Computed values

Experimentally, CdS (hexagonal, P63mc) has a bulk modulus of 59 GPa (polycrystal, 293 K). We ran r²SCAN on rock-salt CdS (Fm-3m) and found that its bulk modulus is 82 GPa.

When a neutral Pt vacancy in Pt2Pd5 (C2/m) (28-atom simulation cell, Pd-rich chemical potentials) is calculated with N12 (remark: doubtful: it includes the strain energy of another functional's geometry), the formation energy is 1.57 eV.

We ran r²SCAN on a neutral Se vacancy (site 2 of 4) in ordered Cd0.875Hg0.125S0.5Se0.5 (P1) (32-atom supercell) and found that its calculated widest gap near the Fermi level is 1.398 eV and its calculated gap between filled and empty levels is 1.398 eV.

When a (010)-oriented Ta2Se3 surface (P2_1/m) (thickness t = 10.1 Å) is calculated with HSE12, the ionization potential is 4.91 eV.

When a neutral Y vacancy in CaYNi2As2 (P6_3/mmc) (36-atom supercell) is calculated with mBEEF, the density of states within about 0.4 eV of the Fermi level is 0.572 states/eV per atom.

We ran HSE06 on a Te substitutional on I in Zn2NI (Pnma) (1 of 8 replaced) and found that its calculated widest gap near the Fermi level is 1.274 eV, its calculated gap between filled and empty levels is 1.274 eV, its net spin moment of the cell is 1 μB and its largest spin moment on one atom is 0.437 μB.

We ran r2SCAN+D3(BJ) on a Sr substitutional on Zr in orthorhombic CaZrO3 (1 of 8 replaced) (remark: doubtful: it includes the strain energy of another functional's geometry) and found that its substitution energy is 8.61 eV.

We ran r²SCAN on a N substitutional on O (site 4 of 5) in LiHFeAsO5 (P-1) (1 of 20 replaced) (remark: not the ground state) and found that its net spin moment of the cell is 19 μB and its largest spin moment on one atom is 4.129 μB.

When RhAsP (P21/c) is calculated with r2SCAN0, the calculated band gap is 1.73 eV.

We ran HSEsol on a (11-20)-oriented BaLaNi2As2 surface (P-3m1) (thickness t = 6.2 Å) (remark: doubtful: it includes the strain energy of another functional's geometry) and found that its surface energy is 1.19 J/m².

When Mn2TiSe4 (P1) is calculated with r2SCAN+rVV10, the density of states within about 0.4 eV of the Fermi level is 0.355 states/eV per atom, the spin polarisation near the Fermi level is 70.81 % and the largest spin moment on one atom is 4.429 μB.

We ran LDA on the (100) surface of Cd2OSe (Cmc21) (5.6 Å film) (remark: doubtful: it includes the strain energy of another functional's geometry) and found that its surface energy is 0.83 J/m².

We ran LDA on ordered MoSSe0.5Te0.5 (C2/m) and found that its hole mass (harmonic mean over directions) is 1.138 m_e.

We ran WC on a (11-20)-oriented PdNi surface (P3m1) (thickness t = 7.9 Å) and found that its net magnetic moment is 0.53 μB per atom.

When a neutral Sb vacancy in AgSbSe3 (C2/m) (30-atom supercell) is calculated with GGA-PBEsol, the density of states within about 0.4 eV of the Fermi level is 0.461 states/eV per atom.

We ran HSE06 on a neutral Li-on-Nb antisite defect (site 3 of 3) in LiNb4O6 (Pmmm) (33-atom supercell) (remark: doubtful: the average over energy may be far from the value at the Fermi level itself, and can even change the other way) and found that its density of states within about 0.4 eV of the Fermi level is 0.144 states/eV per atom.

When Fe3Ga (Cmcm) is calculated with v2-sregTM, the calculated band gap is 0.00 eV.

We ran vdW-DF-cx on a sheet of CaTlI3 (P2_1/m) (1L) and found that its hole mass (harmonic mean over directions) is 0.853 m_e.

When YPt2Al (R-3m) is calculated with SevenNet-l3i5 (machine-learned potential), the lowest optical phonon at the zone centre (negative if imaginary) is 84.59 cm⁻¹.

We ran HSE06 on a Te substitutional on Ga in chalcopyrite AgGaSe2 (I-42d) (25% Te doping) and found that its lattice constant c is 11.83 Å, its mean distance from the doped site to its 4 nearest neighbours is 2.782 Å and its change in volume per atom is 5.336 %.

We ran r²SCAN on the (110) surface of CoAgAl2 (Fm-3m) (8.5 Å film) and found that its surface energy is 1.14 J/m².

We ran GGA-PBEsol on Sc6P2As3Sb (C2/m) and found that its bulk modulus is 91 GPa.

We ran GGA-PBEsol on a Sn substitutional on Mg (next to 3 Mg, 3 Pd and 1 Zn) in Mg6Pd2Zn (P-3m1) (1 of 24 replaced) and found that its density of states within about 0.4 eV of the Fermi level is 0.304 states/eV per atom.

We ran GGA-PBEsol on a neutral P vacancy in ordered GaP0.25As0.25Sb0.5 (R3m) (32-atom supercell, elemental reference states) (remark: doubtful: a label or description may not fit the structure that was computed) and found that its formation energy is 2.15 eV.

We ran HSE03 on a Fe substitutional on Pt (12-fold site) in TiPt2CuAl2 (P2/m) (1 of 12 replaced) (remark: doubtful) and found that its net spin moment of the cell is 3.855 μB.

When MgZrPdAg (F-43m) is calculated with TM, the density of states within about 0.2 eV of the Fermi level is 0.790 states/eV per atom and the mean Fermi velocity is 3.908 10⁵ m/s.

We ran GGA-PBEsol on a (110)-oriented Ti2FeIr surface (Fm-3m) (thickness t = 8.5 Å) and found that its surface energy is 2.32 J/m².

We ran PBEsol+SOC on a (0001) film of Cr2Mn (approximately 12 Å thick, {111} in cubic notation) and found that its density of states within about 0.2 eV of the Fermi level is 1.350 states/eV per atom.

When MgAl2Te4 (Ama2) is calculated with HSE06, the mean electron effective mass is 0.21 electron masses.

When W3MoS3Se5 (Pm) is calculated with BEEF-vdW, the calculated widest gap near the Fermi level is 0.924 eV and the calculated gap between filled and empty levels is 0.924 eV.

When a neutral Bi self-interstitial in HfPd9Bi2 (P4/mmm) (24-atom supercell, elemental reference states) is calculated with optB88-vdW (remark: doubtful: it includes the strain energy of another functional's geometry), the formation energy is 4.64 eV.

We ran GW (G₀W₀@r2SCAN) on O substituting for F in Ba2MgF6 (P-3m1) (1 in 18) and found that its calculated gap between filled and empty levels is 5.276 eV.